Computed values

At the evGW0 level, As2O3 (R3m, rhombohedral) shows a calculated band-gap energy of 5.8 eV. In experiments on As2O3 (phase not stated), the band gap is 4.0 eV.